When Ag grain boundary diffusion along the Σ9 (221)[1-10] symmetric tilt boundary in fcc Cu is calculated with RPBE (remark: the same calculation in r2SCAN missed its lab check), the ΔE_seg (reference: most stable solute site in bulk Cu, negative = segregation favored) is -0.19 eV.